{"formula": "cubic C", "sg": "Fd3̄m", "case": "interstitial carbon paired with beryllium on a lattice site, charge -1, spin 1/2, about C1 symmetry, nucleus: C with 2 C at 1.25 to 1.34 Å and 1 Be at 1.59 Å, part of the defect and with the most spin", "xc": "DFT-HSE06", "remark": "this charge is never the stable one", "smallest-magnitude principal value of the ¹³C hyperfine tensor [MHz]": 66.0, "A(¹³C) principal value (second largest in magnitude) [MHz]": 81.0, "largest-magnitude principal value of the ¹³C hyperfine tensor [MHz]": 290, "core-polarization correction to the ¹³C Fermi-contact hyperfine coupling [MHz]": -90.1}
{"formula": "amorphous indium-gallium oxide (1:1 In:Ga)", "case": "Ga atom (bonded to 4 O at 1.83 to 1.87 Å), melt-quench model no. 8, without defects", "xc": "r2SCAN with semicore states", "remark": "such values missed their lab check; a learned potential made the glass", "C_Q(⁷¹Ga) [MHz]": -18.8}
{"formula": "beta-Si₃N₄", "case": "titanium atom occupying a silicon lattice site paired with a silicon antisite on the nitrogen site, charge +3, spin 1, on the N site with 3 Si at a mean 1.74 Å, about Cs symmetry, nucleus: Ti with 6 N at 2.47 to 2.61 Å and 3 Si at 2.71 to 2.80 Å, part of the defect and with the most spin", "xc": "r2SCAN on HSE06 geometries", "remark": "transition-metal guests' couplings missed their lab check; the orbital term is left out, and may be large; in a test radical the isotropic part was over 25% off the all-electron value", "⁴⁷Ti anisotropic hyperfine coupling b (A∥ = a + 2b) [MHz]": -3.71}
{"formula": "regular Si-Si bond with added H and OH near the interface of SiO2 on Si(001) (model 3)", "case": "located in Si, interface 1 at a distance of 1.6 Å", "xc": "DFT-HSE06", "remark": "one site in one model; shallow levels aren't counted; a lower structure may be missing; its depth differs with its charge", "energetically favored charge state with EF at the VBM of silicon [e]": 2, "stable charge state at the Si CBM [e]": 0.00}
{"formula": "amorphous Si:H at 10 at.% H concentration (cell composition H₁₂Si₁₀₈)", "case": "reaction Si-H + CH3OH → Si-OCH3 + H2 of one molecule with one Si-H bond, at one 1.5 Å bond picked for a low transition state, with the attacked Si bonded to H at 1.50, Si at 2.32, Si at 2.36 and Si at 2.37 Å, and the leaving H to 1 Si, at the transition state", "xc": "r2SCAN+rVV10", "remark": "a learned potential made the glass", "net Bader charge of the silicon atom under attack [e]": 0.87, "Bader charge on the leaving H atom [e]": -0.48, "atoms-in-molecules (AIM) net charge of the molecule's oxygen [e]": -1.29, "net Bader charge on the transferring H [e]": 0.45}
{"formula": "orthorhombic HfO₂", "sg": "Pca2₁", "case": "zirconium atom occupying a hafnium lattice site paired with an yttrium atom occupying a hafnium lattice site, charge +1, spin 1, about C1 symmetry, nucleus: Zr with 7 O at 2.03 to 2.26 Å, part of the defect, 4.37 Å from the atom with the most spin", "xc": "PBEsol on HSE06 geometries", "remark": "the electron may be partly the host's own", "⁹¹Zr nuclear quadrupole coupling constant (NQCC) [MHz]": -16.9, "Voronoi atomic spin population ρ [electrons]": 0.000}
{"formula": "bare Si0.5Ge0.5(100), with buckled dimers (p(2×2))", "case": "Cl atom (bonded to Ta; Cl-Ta 2.31 Å; one of 3 alike) of intact adsorbed TaCl5, coverage 0.82 per nm²", "xc": "HSE06 ΔSCF on r2SCAN+rVV10 geometries", "remark": "not checked against measurements; one random arrangement of the alloy; partly dissociated, with a bond stretched by over 18%; less sure, as electrons probably drifted into a level that the hole pulls down", "core-level Cl 2p3/2 binding-energy shift relative to Cl bonded to Ta in gaseous TaCl₅, a mean over 5 such atoms [eV]": -1.91}
{"formula": "Mo substituting for Ru at the coincidence interface of RuAl(110) with Si-terminated 3C-SiC(111)", "case": "one solute atom per 1.64 nm², matched at 13:20 surface cells, rotated by 16.1°, SiC strained by 0.8% and -1.3%", "xc": "RPBE", "remark": "the same calculation in r2SCAN missed its lab check; an idealized interface, with no sites tried inside the SiC", "solute-induced change in the work of separation per solute atom in the Rice-Wang model, solute on the RuAl side after fracture (negative = embrittling) [eV]": -0.32}
{"formula": "Zn₂SiO₄ in non-crystalline form", "case": "reaction Zn-O + H2 → Zn-H + H-O of one molecule with one Zn-O bond, at a representative 2.07 Å Zn–O bond, with the attacked Zn coordinated by 5 O, and the leaving O by 1 Si and 3 Zn at 96°, 117° and 121° to that bond", "xc": "r2SCAN+rVV10", "remark": "not checked against measurements; a learned potential made the glass; the search is unsure in glasses with a metal", "energy of the pre-reaction complex relative to the gas-phase molecule and the bare glass [eV]": 0.78}
{"formula": "TiN(100)-supported Mg_3 cluster (bare support)", "case": "most favorable adsorption geometry found, cluster unreacted with the surface", "xc": "DFT-PBEsol", "remark": "the same calculation in r2SCAN+rVV10 missed its lab check", "−E_form per atom of the adsorbed cluster, relative to isolated adatoms (positive = stable) [eV]": 0.45, "detachment energy of one atom to an isolated adatom [eV]": 0.78, "per-atom energy with the bulk metal as zero [eV]": 0.55, "average energy per atom needed to remove all atoms of the cluster from the surface to vacuum as free atoms [eV]": 1.16}
{"formula": "InAlP₂ (P-4m2) with a substitutional Be concentration of 6.8×10²⁰/cm³ (6.25% of In lattice sites)", "case": "ordered alloy, neutral dopants in a periodic supercell, undoped r2SCAN lattice parameters, without SOC", "xc": "LAK on r2SCAN geometries", "remark": "not checked against measurements", "VBM energy of the doped crystal relative to the pristine VBM, after alignment at the host cores [eV]": 0.054, "spectral weight retained by the valence band edge [%]": 98, "fraction of the valence band edge state on beryllium [%]": 0.6, "shift of the conduction band minimum on doping, referenced to the host atomic cores [eV]": 0.066, "band-unfolding weight of the CBM state [%]": 99, "beryllium character of the conduction band edge [%]": 0.9}
{"formula": "O_i near the Al₂O₃/GaN(0001) interface", "case": "0.2 Å into the amorphous Al2O3 from interface 2, the N face, (000-1), of GaN against Al2O3, bonded to 3 Al at charge 0, bonded to 4 Al at charge -2", "xc": "TASK", "remark": "one site in one model; shallow levels aren't counted; the defect moves or rebonds away from this site; its depth differs with its charge", "most stable defect charge state with the Fermi energy at the valence-band maximum of GaN [e]": 0.00, "thermodynamically stable charge state at EF = E_CBM in GaN [e]": -2}
{"formula": "protonolysis reaction SiHCl₃(g) + CH₃C(O)OH(g) → SiCl₃OC(CH₃)(O)(g) + H₂(g)", "xc": "transition-state theory with Eckart tunneling on ωB97M-V//ωB97X-D3(BJ)", "remark": "this method missed its lab check on rates", "common logarithm of the limiting high-pressure reaction probability per collision at 100 °C": -17.0, "common logarithm of the limiting high-pressure reaction probability per collision at 200 °C": -14.7, "common logarithm of the limiting high-pressure reaction probability per collision at 300 °C": -13.2, "common logarithm of the limiting high-pressure reaction probability per collision at 400 °C": -12.1}
{"formula": "Ar at the Σ3 (111)[1-10] symmetric tilt grain boundary in bcc Mo", "case": "most stable interstitial site, one solute atom per 0.69 nm²", "xc": "DFT-r2SCAN", "remark": "this method missed its lab check", "dopant or impurity segregation energy, bulk Mo substitutional site as zero (negative if trapped) [eV]": -0.75}
{"formula": "monoclinic (P21/c) Hf0.25Zr0.75O2 with Ca on 3.12% of the cation sites and compensating vacancies on 1.56% of the O sites", "case": "stress-free, one quasi-random Zr24Hf7CaO63 cell", "xc": "r2SCAN+rVV10", "remark": "not checked against measurements", "energy relative to the polar orthorhombic Pca2_1 phase [meV per formula unit]": -30.5}
{"formula": "reactant-side complex (gas-phase insertion, SiH₂I₂ + GeH₂ → GeH₂ISiH₂I)", "case": "2S+1 = 1", "xc": "ωB97X-D3(BJ)", "Si–I separation for the bond that undergoes scission in the reaction [Å]": 2.44, "bond order (Mayer) of the Si–I bond broken on going from reactants to products": 1.03, "r_Si–Ge (bond formed during the reaction) [Å]": 3.57, "Si-Ge Mayer bond order (bond formed by the reaction)": 0.08, "r_Ge–I (bond formed during the reaction) [Å]": 2.82, "Ge-I Mayer bond order (bond formed by the reaction)": 0.47}
{"formula": "O-doped 4H-SiC (P6₃mc, 1.3×10²¹ cm⁻³, 2.78% of Si sites substituted)", "case": "ordered neutral dopants, h site next to 4 C, undoped-host r2SCAN lattice, site symmetry Cs, no SOC", "xc": "LAK on r2SCAN geometries", "remark": "not checked against measurements; another form is close in energy, and other methods may prefer it", "VBM energy of the doped crystal relative to the pristine VBM, after alignment at the host cores [eV]": 0.063, "spectral weight retained by the valence band edge [%]": 81, "fraction of the valence band edge state on oxygen [%]": 7.5, "valence band edge spin splitting (minority minus majority) [eV]": 0.043, "shift of the conduction band minimum on doping, referenced to the host atomic cores [eV]": 0.160, "band-unfolding weight of the CBM state [%]": 87}
{"formula": "amorphous In-Ga-Zn oxide (In:Ga:Zn = 10:1:1)", "case": "O atom (bonded to 3 In; 2.80 Å from the defect) at an O vacancy holding one H (charge +1; as H on metal; the missing O was bonded to 4 In; nearest metals In at 2.1 Å, In at 2.1 Å, In at 2.5 Å, In at 2.9 Å and Zn at 3.7 Å)", "xc": "LAK on r2SCAN geometries", "remark": "such values missed their lab check; a learned potential made the glass; the sign means little, as η is near 1", "nuclear quadrupole coupling constant C_Q of ¹⁷O [MHz]": -2.75}
{"formula": "gas-phase dissociative ionization e⁻ + MgCpCl → MgCp⁺ + Cl + 2 e⁻", "xc": "CCSD(T)//ωB97X-D3(BJ)", "remark": "not checked against measurements", "minimum energy thermochemically required for the reaction at 0 K [eV]": 11.45}
{"formula": "rock-salt MgO", "case": "sodium atom occupying a magnesium lattice site paired with a lithium atom occupying a magnesium lattice site, charge -1, spin 1/2, about Cs symmetry, nucleus: Na with 6 O at 2.20 to 2.26 Å, part of the defect, 2.26 Å from the atom with the most spin", "xc": "DFT-HSE06", "remark": "HSE06, which gave the structure, may spread the hole too far", "CQ(²³Na) [MHz]": 2.76, "EFG asymmetry parameter η": 0.03, "Voronoi atomic spin population ρ [electrons]": 0.001, "integrated s spin density inside the atomic PAW sphere [electrons]": -0.001}
{"formula": "copper on the indium site with added hydrogen near the interface of a-HfO₂ on a-In₂O₃", "case": "a-In₂O₃ side of interface 1, d = 3.2 Å", "xc": "TASK", "remark": "one site in one model; the glass itself may hold the carrier; includes a wider rearrangement of the stack; involves a charge at which the stack's own anions bond to each other; its depth differs with its charge; not checked against measurements", "thermodynamic charge-state transition energy (+4/+3) measured from the valence band top of amorphous In₂O₃ [eV]": 0.01, "thermodynamic charge-state transition energy (+3/+1) measured from the valence band top of amorphous In₂O₃ [eV]": 0.49, "thermodynamic charge-state transition energy (+3/0) measured from the valence band top of amorphous In₂O₃ [eV]": 0.67}
{"formula": "orthorhombic Si₂N₂O", "sg": "Cmc2₁", "case": "oxygen antisite on the nitrogen site paired with a boron atom occupying a silicon lattice site, charge -1, spin 1/2, about C1 symmetry, nucleus: O with 2 Si at 1.60 to 1.64 Å, 2.92 Å from the atom with the most spin", "xc": "r2SCAN on HSE06 geometries", "remark": "this charge is never the stable one; in a test radical the isotropic part was over 25% off the all-electron value", "Fermi contact hyperfine coupling a_iso of ¹⁷O [MHz]": -56.1, "anisotropic part b of the ¹⁷O hyperfine interaction (A∥ = a_iso + 2b) [MHz]": -8.68}
{"formula": "amorphous gallium-zinc oxide (1:2 Ga:Zn)", "case": "O atom (neighbours Zn at 1.97 Å (which has 4 O), Zn at 1.97 Å (4 O), Zn at 1.98 Å (4 O), Zn at 2.25 Å (4 O); 2.31 Å from the defect) at an O vacancy (charge 0; the missing O was bonded to 4 Zn; nearest metals Zn at 1.7 Å, Zn at 1.8 Å, Zn at 2.0 Å, Zn at 3.1 Å and Zn at 3.3 Å), spectrum broadened by 1 eV, photon energies calibrated using the experimental ZnO peak", "xc": "LAK with a full core hole on r2SCAN geometries", "remark": "such values missed their lab check; a learned potential made the glass", "O K-edge absorption onset at a cross section of 0.25 Mb [eV]": 531.23, "absorption-weighted mean photon energy ⟨E⟩ at the O K edge from 528 to 548 eV [eV]": 538.21, "1st peak energy in O K-XANES (of 2 peaks) [eV]": 535.3, "O K-edge photoabsorption peak location (no. 2 of 2) [eV]": 542.3}
{"formula": "cation-codoped polar orthorhombic Hf₀.₅Zr₀.₅O₂ containing La (12.5% of cation sites) and Mo (6.25% of cation sites)", "case": "σ = 0, Hf₁₃Zr₁₃La₄Mo₂O₆₄ SQS (one configuration), monodomain, direction 1 = longest axis, direction 3 = +P defined from the fluorite structure", "xc": "DFT-HSE06", "remark": "not checked against measurements; the polar phase is strongly distorted; uncertain, as one strain is very soft", "piezoelectric coefficient d33 [pm/V]": -33.2, "piezoelectric coefficient d31 [pm/V]": -140.7, "piezoelectric coefficient d32 [pm/V]": 31.5, "piezoelectric coefficient d15 [pm/V]": -51.8, "piezoelectric coefficient d24 [pm/V]": -21.6}
{"formula": "W2N", "sg": "I41/amd", "case": "free-standing 0.21 nm thick (100) film, 1 atomic layer", "xc": "DFT-r2SCAN", "remark": "magnetic here, unlike the bulk, perhaps spuriously", "maximum magnetic moment per atomic site [Bohr magnetons]": 1.55, "minimum atomic magnetic moment m_min (negative when opposite to the largest moment) [Bohr magnetons]": -1.55, "sum of local magnetic moments per 6-atom cell [Bohr magnetons]": 0.00}
{"formula": "the gas-phase protolysis B(CH3)3 + HI → BI(CH3)2 + CH4", "xc": "transition-state theory with Eckart tunneling on r2SCAN-D4//ωB97X-D3(BJ)", "remark": "the same calculation in ωB97M-V missed its lab check on rates", "log10(k∞/cm³ molecule⁻¹ s⁻¹) at 100 °C": -20.8, "log10(k∞/cm³ molecule⁻¹ s⁻¹) at 200 °C": -19.2, "log10(k∞/cm³ molecule⁻¹ s⁻¹) at 300 °C": -18.1, "log10(k∞/cm³ molecule⁻¹ s⁻¹) at 400 °C": -17.3}
{"formula": "Si(001)-(2×1):H surface (termination intact outside the sites involved)", "case": "band of the Si-Si stretch of SiH3 bonded to Si (mixed with the motion of the slab's own bonds; one mode per cell) at the reacting site after the step Si2H6(g) → SiH3* + SiH3* (at the two atoms of one dimer (bare Si and bare C)), A_cell = 2.4 nm²", "xc": "rev-vdW-DF2", "remark": "the product may have lower forms", "mean bond distance of the stretching bonds [Å]": 2.353}
{"formula": "isolated slab with 6 metal-atom layers built from bulk ferroelectric Pca21 Hf₀.₅Zr₀.₅O₂ in the (100) orientation", "case": "polar axis c, Hf and Zr in alternate planes, 1×2 cell, bare, doped with 1 Y for Hf and 1 interstitial H per 51 Å² cell, dopants in the second cation layer at the face with the lower vacuum level before doping", "xc": "r2SCAN+rVV10", "remark": "not checked against measurements; includes a move of the H to the surface", "mean Δ bond vector, doped vs undoped, cation layer 1 from the face with the higher undoped vacuum level [Å]": 0.00, "mean Δ bond vector, doped vs undoped, cation layer 2 from the face with the higher undoped vacuum level [Å]": 0.01, "mean Δ bond vector, doped vs undoped, cation layer 3 from the face with the higher undoped vacuum level [Å]": 0.01, "mean Δ bond vector, doped vs undoped, cation layer 4 from the face with the higher undoped vacuum level [Å]": 0.05, "mean Δ bond vector, doped vs undoped, cation layer 5 from the face with the higher undoped vacuum level [Å]": 0.15, "mean Δ bond vector, doped vs undoped, cation layer 6 from the face with the higher undoped vacuum level [Å]": 0.25}
{"formula": "bare Ru(0001) surface", "case": "band of the rock of CH2 bonded to C and two Ru (mixed with the wag of CH2 bonded to C and two Ru; twist of CH2 bonded to C and two Ru; the highest in wavenumber of 3 such; one mode per cell) at the reacting site after the step Et* → CH2=CH2* + H* (earlier: Et is adsorbed alone), A_cell = 1.0 nm²", "xc": "r2SCAN+rVV10", "remark": "the product may have lower forms", "participation of the named motion in the band [%]": 33}
{"formula": "a-InGaZnO (In:Ga:Zn = 1:1:2)", "case": "O atom (bonded to 1 Ga and 2 Zn; 3.01 Å from the defect) at an O vacancy holding one H (charge -1; as H on metal; the missing O was bonded to 1 In, 1 Ga and 1 Zn; nearest metals Ga at 1.7 Å, In at 2.2 Å, Zn at 2.4 Å, Zn at 3.1 Å and Zn at 3.2 Å)", "xc": "HSE06 on r2SCAN geometries", "remark": "such values missed their lab check; a learned potential made the glass; it may ionize in a larger cell; metals trap two of the electrons, and in HSE06 such forms are almost never as stable as charge +1", "nuclear quadrupole coupling constant C_Q of ¹⁷O [MHz]": 4.94}
{"formula": "lone strontium adatom on suspended monolayer graphene with a subnanometre one-ring pore (six C atoms removed) whose 6 edge atoms are each capped by one fluorine atom", "case": "at its adsorption site", "xc": "r2SCAN+rVV10", "remark": "this method missed its lab check", "out-of-plane distance from the center plane of the sheet [Å]": 1.36}
{"formula": "bare Rh(111) surface", "case": "band of the antisymmetric deformation of CH3 bonded to C (the higher in wavenumber of 2 such; one mode per cell) at the reacting site before the step Et* + H* → C2H6 (earlier: C2H6 dissociates at a bond to H), A_cell = 1.0 nm²", "xc": "r2SCAN+rVV10", "remark": "not checked against measurements", "integrated IR absorption intensity per cell, polarised along the surface normal [km/mol]": 0.5}